When RuFe₂MgO₆ in R3 is calculated with DFT-HSE06, the calculated band gap is 1.60 eV.

We ran DFT-HSE06 on Co₂MoTiGe₂ in P-42c and found that its calculated band gap is 1.07 eV.

When VCr₃Mg₂S₈ in R-3m is calculated with DFT-HSE06, the calculated band gap is 2.04 eV.

We ran DFT-r2SCAN on NbAl12 in Im-3 and found that its calculated band gap is 0.00 eV.

When Li₇AsO₂ in Fd-3m is calculated with DFT-HSE06, the calculated band gap is 3.13 eV.

We ran DFT-HSE06 on TeSe₅ in C2 and found that its calculated band gap is 1.37 eV.

We ran DFT-HSE06 on SnHg₂Pd in Cmce and found that its calculated band gap is 0.00 eV.

We ran r2SCAN+rVV10 on YNbPd2Se5 in Cm and found that its calculated band gap is 0.00 eV.

We ran DFT-HSE06 on Sr3BiMnFeSb2O12 in Cc and found that its calculated band gap is 2.09 eV.

When SnFe₂CdAg₄O₈ in P2/c is calculated with DFT-r2SCAN, the calculated band gap is 0.77 eV.

We ran DFT-r2SCAN on Re₅B₇ in P6₃/mmc and found that its calculated band gap is 0.00 eV.

When Sr8Co3Ga4CrAs4O12 in P-42m is calculated with DFT-r2SCAN, the calculated band gap is 0.00 eV.

When HoCoFeCl7 in C2 is calculated with r2SCAN+U+rVV10 (remark: 4f levels left out), the calculated band gap is 2.62 eV.

When MoAlO₃ in R-3 is calculated with DFT-HSE06, the calculated band gap is 2.89 eV.

When Be2GaAl5Si2N10 in P21 is calculated with DFT-r2SCAN, the calculated band gap is 5.04 eV.

When BaSr₅Zr₆B₁₂O₃₆ in C2 is calculated with DD-r2SCANH with spin-orbit coupling, the calculated band gap is 8.31 eV.

When Mg2NbN3 in C2/c is calculated with DFT-HSE06, the calculated band gap is 1.25 eV.

When Sn₃CrP₄ in P4/mmm is calculated with r2SCAN+rVV10, the calculated band gap is 0.00 eV.

We ran DFT-HSE06 on Pb3Sn2GeTe6 in P-3m1 (remark: without spin-orbit coupling) and found that its calculated band gap is 0.62 eV.

We ran r2SCAN+rVV10 on aluminum orthophosphate (AlPO₄) in I4/m and found that its calculated band gap is 6.12 eV. Experiment gives AlPO4 (phase not stated) an optical gap of 8.1 eV.

When SrYAlTiO6 in Pc is calculated with DFT-HSE06, the calculated band gap is 4.87 eV.

We ran DFT-HSE06 on WFeMnBa₄SbO₁₂ in P4₂mc and found that its calculated band gap is 1.92 eV.

When B34O9S28 in R3 is calculated with DFT-HSE06, the calculated band gap is 3.31 eV.

When Sc2SiSe5 in C2/m is calculated with r2SCAN+rVV10, the calculated band gap is 1.46 eV.